Task: estimate the r2SCAN result for Cu2La2AsO2Te [P4mm, No. 99].
Answer: Fermi-level DOS projected onto Te 5s orbitals (per eV per Te atom) 0.004 and Fermi-level DOS projected onto Te 5p orbitals (per eV per Te atom) 0.28

Q: What does r2SCAN give for AlCuNi4 [P-1, No. 2]?
A: The Fermi-level DOS projected onto Ni 3d orbitals (per eV per Ni atom) is 0.98, the Fermi-level DOS projected onto Cu 3d orbitals (per eV per Cu atom) is 0.15 and the Fermi-level DOS projected onto Al 3p orbitals (per eV per Al atom) is 0.22.

Q: What does r2SCAN give for ZnCr4C2As [P-6m2, No. 187]?
A: The Fermi-level DOS projected onto Cr 3d orbitals (per eV per Cr atom) is 0.48, the Fermi-level DOS projected onto Zn 3d orbitals (per eV per Zn atom) is 0.004, the Fermi-level DOS projected onto C 2p orbitals (per eV per C atom) is 0.12, the Fermi-level DOS projected onto As 4s orbitals (per eV per As atom) is 0.037 and the Fermi-level DOS projected onto As 4p orbitals (per eV per As atom) is 0.27.

Q: What does r2SCAN give for Ir6RhTi5 [Immm, No. 71]?
A: The Fermi-level DOS projected onto Ti 3d orbitals (per eV per Ti atom) is 0.48, the Fermi-level DOS projected onto Rh 4d orbitals (per eV per Rh atom) is 0.73 and the Fermi-level DOS projected onto Ir 5d orbitals (per eV per Ir atom) is 0.27.

Task: estimate the r2SCAN result for CoTi6Te2 [P-62m, No. 189].
Answer: Fermi-level DOS projected onto Ti 3d orbitals (per eV per Ti atom) 0.97, Fermi-level DOS projected onto Co 3d orbitals (per eV per Co atom) 0.55, Fermi-level DOS projected onto Te 5s orbitals (per eV per Te atom) 0.006 and Fermi-level DOS projected onto Te 5p orbitals (per eV per Te atom) 0.028

Q: What does r2SCAN give for In2CuZr [P4/mmm, No. 123]?
A: The Fermi-level DOS projected onto Zr 4d orbitals (per eV per Zr atom) is 0.85, the Fermi-level DOS projected onto Cu 3d orbitals (per eV per Cu atom) is 0.10, the Fermi-level DOS projected onto In 5s orbitals (per eV per In atom) is 0.011 and the Fermi-level DOS projected onto In 5p orbitals (per eV per In atom) is 0.15.

Task: estimate the r2SCAN result for BaCo10As6 [Pnma].
Answer: Fermi-level DOS projected onto Ba 5d orbitals (per eV per Ba atom) 0.20, Fermi-level DOS projected onto Co 3d orbitals (per eV per Co atom) 0.55, Fermi-level DOS projected onto As 4s orbitals (per eV per As atom) 0.022 and Fermi-level DOS projected onto As 4p orbitals (per eV per As atom) 0.23

Task: estimate the r2SCAN result for Rh4La3CaO12 [Pm, No. 6].
Answer: Fermi-level DOS projected onto Ca 3d orbitals (per eV per Ca atom) 0.034, Fermi-level DOS projected onto La 5d orbitals (per eV per La atom) 0.047, Fermi-level DOS projected onto La 4f orbitals (per eV per La atom) 0.017, Fermi-level DOS projected onto Rh 4d orbitals (per eV per Rh atom) 1.02 and Fermi-level DOS projected onto O 2p orbitals (per eV per O atom) 0.22

Q: What does r2SCAN give for GaAg2Mg7 [P3m1, No. 156]?
A: The Fermi-level DOS projected onto Ag 4d orbitals (per eV per Ag atom) is 0.019, the Fermi-level DOS projected onto Ga 4s orbitals (per eV per Ga atom) is 0.038 and the Fermi-level DOS projected onto Ga 4p orbitals (per eV per Ga atom) is 0.53.

Task: estimate the r2SCAN result for SnRh4Y2Ge3 [P-4m2, No. 115].
Answer: Fermi-level DOS projected onto Y 4d orbitals (per eV per Y atom) 0.67, Fermi-level DOS projected onto Rh 4d orbitals (per eV per Rh atom) 0.42, Fermi-level DOS projected onto Sn 5s orbitals (per eV per Sn atom) 0.027, Fermi-level DOS projected onto Sn 5p orbitals (per eV per Sn atom) 0.37, Fermi-level DOS projected onto Ge 4s orbitals (per eV per Ge atom) 0.045 and Fermi-level DOS projected onto Ge 4p orbitals (per eV per Ge atom) 0.34

Task: estimate the r2SCAN result for PdRhBaAs2 [I-4m2, No. 119].
Answer: Fermi-level DOS projected onto Ba 5d orbitals (per eV per Ba atom) 0.61, Fermi-level DOS projected onto Rh 4d orbitals (per eV per Rh atom) 1.13, Fermi-level DOS projected onto Pd 4d orbitals (per eV per Pd atom) 0.52, Fermi-level DOS projected onto As 4s orbitals (per eV per As atom) 0.033 and Fermi-level DOS projected onto As 4p orbitals (per eV per As atom) 0.61

Task: estimate the r2SCAN result for Co10Fe4CrGe5 [R-3m, No. 166].
Answer: Fermi-level DOS projected onto Cr 3d orbitals (per eV per Cr atom) 0.96, Fermi-level DOS projected onto Fe 3d orbitals (per eV per Fe atom) 0.055, Fermi-level DOS projected onto Co 3d orbitals (per eV per Co atom) 0.14, Fermi-level DOS projected onto Ge 4s orbitals (per eV per Ge atom) 0.028 and Fermi-level DOS projected onto Ge 4p orbitals (per eV per Ge atom) 0.18

Q: What does r2SCAN give for MgPrSi2 [I41/amd, No. 141]?
A: The Fermi-level DOS projected onto Pr 5d orbitals (per eV per Pr atom) is 0.34 and the Fermi-level DOS projected onto Si 3p orbitals (per eV per Si atom) is 0.15.

Task: estimate the r2SCAN result for TaCaBa2O6 [C2/m, No. 12].
Answer: Fermi-level DOS projected onto Ba 5d orbitals (per eV per Ba atom) 0.064, Fermi-level DOS projected onto Ca 3d orbitals (per eV per Ca atom) 0.023, Fermi-level DOS projected onto Ta 5d orbitals (per eV per Ta atom) 0.010 and Fermi-level DOS projected onto O 2p orbitals (per eV per O atom) 0.90

Q: What does r²SCAN+rVV10 give for Ag3CsCl6 [P1, No. 1]?
A: The Fermi-level DOS projected onto Ag 4d orbitals (per eV per Ag atom) is 0.11 and the Fermi-level DOS projected onto Cl 3p orbitals (per eV per Cl atom) is 0.091.

Task: estimate the r2SCAN result for BaZn2SnSi [I4mm].
Answer: Fermi-level DOS projected onto Ba 5d orbitals (per eV per Ba atom) 0.16, Fermi-level DOS projected onto Zn 3d orbitals (per eV per Zn atom) 0.007, Fermi-level DOS projected onto Sn 5s orbitals (per eV per Sn atom) 0.012, Fermi-level DOS projected onto Sn 5p orbitals (per eV per Sn atom) 0.25 and Fermi-level DOS projected onto Si 3p orbitals (per eV per Si atom) 0.21

Q: What does r2SCAN give for RhLa3C4 [C2/m, No. 12]?
A: The Fermi-level DOS projected onto La 5d orbitals (per eV per La atom) is 0.35, the Fermi-level DOS projected onto La 4f orbitals (per eV per La atom) is 0.053, the Fermi-level DOS projected onto Rh 4d orbitals (per eV per Rh atom) is 0.10 and the Fermi-level DOS projected onto C 2p orbitals (per eV per C atom) is 0.085.

Task: estimate the r2SCAN result for Cu4NdP2 [Pnnm, No. 58].
Answer: Fermi-level DOS projected onto Nd 5d orbitals (per eV per Nd atom) 0.30, Fermi-level DOS projected onto Cu 3d orbitals (per eV per Cu atom) 0.073 and Fermi-level DOS projected onto P 3p orbitals (per eV per P atom) 0.17

Q: What does r2SCAN give for AlGaCr4C2 [P-6m2, No. 187]?
A: The Fermi-level DOS projected onto Cr 3d orbitals (per eV per Cr atom) is 0.82, the Fermi-level DOS projected onto Ga 4s orbitals (per eV per Ga atom) is 0.018, the Fermi-level DOS projected onto Ga 4p orbitals (per eV per Ga atom) is 0.075, the Fermi-level DOS projected onto Al 3p orbitals (per eV per Al atom) is 0.070 and the Fermi-level DOS projected onto C 2p orbitals (per eV per C atom) is 0.090.

Task: estimate the r²SCAN+rVV10 result for Ag2ReCl7 [C2/c].
Answer: Fermi-level DOS projected onto Ag 4d orbitals (per eV per Ag atom) 0.33, Fermi-level DOS projected onto Re 5d orbitals (per eV per Re atom) 0.73 and Fermi-level DOS projected onto Cl 3p orbitals (per eV per Cl atom) 0.22

Task: estimate the r2SCAN result for Ag7SiF12 [R-3, No. 148].
Answer: Fermi-level DOS projected onto Ag 4d orbitals (per eV per Ag atom) 0.43, Fermi-level DOS projected onto Si 3p orbitals (per eV per Si atom) 0.001 and Fermi-level DOS projected onto F 2p orbitals (per eV per F atom) 0.13

Q: What does r2SCAN give for Mg8Ir2Au [C2/m]?
A: The Fermi-level DOS projected onto Ir 5d orbitals (per eV per Ir atom) is 0.37 and the Fermi-level DOS projected onto Au 5d orbitals (per eV per Au atom) is 0.041.

Q: What does r2SCAN give for CuMgLa6 [I4/mmm, No. 139]?
A: The Fermi-level DOS projected onto La 5d orbitals (per eV per La atom) is 1.01, the Fermi-level DOS projected onto La 4f orbitals (per eV per La atom) is 0.10 and the Fermi-level DOS projected onto Cu 3d orbitals (per eV per Cu atom) is 0.18.

Q: What does r2SCAN give for Zn4PtSc5 [P4/mmm, No. 123]?
A: The Fermi-level DOS projected onto Sc 3d orbitals (per eV per Sc atom) is 0.98, the Fermi-level DOS projected onto Pt 5d orbitals (per eV per Pt atom) is 0.20 and the Fermi-level DOS projected onto Zn 3d orbitals (per eV per Zn atom) is 0.019.

Task: estimate the r2SCAN result for AlGa2Sr [Pnma, No. 62].
Answer: Fermi-level DOS projected onto Sr 4d orbitals (per eV per Sr atom) 0.23, Fermi-level DOS projected onto Ga 4s orbitals (per eV per Ga atom) 0.018, Fermi-level DOS projected onto Ga 4p orbitals (per eV per Ga atom) 0.29 and Fermi-level DOS projected onto Al 3p orbitals (per eV per Al atom) 0.19

Q: What does r2SCAN give for AlFe4Ta [F-43m, No. 216]?
A: The Fermi-level DOS projected onto Ta 5d orbitals (per eV per Ta atom) is 0.32, the Fermi-level DOS projected onto Fe 3d orbitals (per eV per Fe atom) is 0.55 and the Fermi-level DOS projected onto Al 3p orbitals (per eV per Al atom) is 0.21.

Q: What does r2SCAN give for In5CoSm [P4/mmm, No. 123]?
A: The Fermi-level DOS projected onto Sm 5d orbitals (per eV per Sm atom) is 0.38, the Fermi-level DOS projected onto Co 3d orbitals (per eV per Co atom) is 0.67, the Fermi-level DOS projected onto In 5s orbitals (per eV per In atom) is 0.033 and the Fermi-level DOS projected onto In 5p orbitals (per eV per In atom) is 0.18.

Task: estimate the r2SCAN result for Zn11Mg3 [Immm, No. 71].
Answer: Fermi-level DOS projected onto Zn 3d orbitals (per eV per Zn atom) 0.005

Q: What does r2SCAN give for SnSc3N [Pm-3m, No. 221]?
A: The Fermi-level DOS projected onto Sc 3d orbitals (per eV per Sc atom) is 0.84, the Fermi-level DOS projected onto Sn 5s orbitals (per eV per Sn atom) is 0.009, the Fermi-level DOS projected onto Sn 5p orbitals (per eV per Sn atom) is 0.12 and the Fermi-level DOS projected onto N 2p orbitals (per eV per N atom) is 0.050.

Q: What does r2SCAN give for SnZn5Ag7 [Imm2, No. 44]?
A: The Fermi-level DOS projected onto Ag 4d orbitals (per eV per Ag atom) is 0.037, the Fermi-level DOS projected onto Zn 3d orbitals (per eV per Zn atom) is 0.005, the Fermi-level DOS projected onto Sn 5s orbitals (per eV per Sn atom) is 0.078 and the Fermi-level DOS projected onto Sn 5p orbitals (per eV per Sn atom) is 0.53.

Task: estimate the r2SCAN result for ZnAu4La2Si3 [P-4m2, No. 115].
Answer: Fermi-level DOS projected onto La 5d orbitals (per eV per La atom) 0.66, Fermi-level DOS projected onto La 4f orbitals (per eV per La atom) 0.10, Fermi-level DOS projected onto Au 5d orbitals (per eV per Au atom) 0.094, Fermi-level DOS projected onto Zn 3d orbitals (per eV per Zn atom) 0.009 and Fermi-level DOS projected onto Si 3p orbitals (per eV per Si atom) 0.30

Q: What does r2SCAN give for IrFe6Ge [R-3m, No. 166]?
A: The Fermi-level DOS projected onto Fe 3d orbitals (per eV per Fe atom) is 0.65, the Fermi-level DOS projected onto Ir 5d orbitals (per eV per Ir atom) is 0.26, the Fermi-level DOS projected onto Ge 4s orbitals (per eV per Ge atom) is 0.064 and the Fermi-level DOS projected onto Ge 4p orbitals (per eV per Ge atom) is 0.26.